Computed values

Within PET-OMAD-S (machine-learned potential), Li4HgP2 (space group R-3m) (remark: without LO-TO splitting) is found to have a highest-frequency Γ mode without LO–TO splitting of 401 cm^-1.
Within GFN1-xTB (tight binding), SiGe3 (space group R-3m) (remark: without LO-TO splitting) is found to have a highest-frequency Γ mode without LO–TO splitting of 378 cm^-1.
Within GGA-PBEsol, monoclinic MgZn5S2Se4 (space group Cm) (remark: without LO-TO splitting) is found to have a highest-frequency Γ mode without LO–TO splitting of 347 cm^-1.
Within r²SCAN, cubic Mg2HfO4 (space group Fd-3m) (at 8 gigapascals) (remark: without LO-TO splitting) is found to have a highest-frequency Γ mode without LO–TO splitting of 834 cm^-1.
Within GGA-PBEsol, trigonal Cs3Bi2Cl9 (space group P-3m1) (remark: without LO-TO splitting) is found to have a highest-frequency Γ mode without LO–TO splitting of 282 cm^-1.
Within r²SCAN+D3(BJ), monoclinic ZrSe2I2 (space group C2/m) (remark: without LO-TO splitting) is found to have a highest-frequency Γ mode without LO–TO splitting of 321 cm^-1.
orthorhombic La3YBi4 (space group Cmmm) was studied in GGA-PBEsol (remark: without LO-TO splitting), where its highest-frequency Γ mode without LO–TO splitting equals 146 cm^-1.
rhombohedral ordered Sn0.6Si0.3Ge0.1 (space group R3m) was studied in GGA-PBEsol (remark: without LO-TO splitting), where its highest-frequency Γ mode without LO–TO splitting equals 355 cm^-1.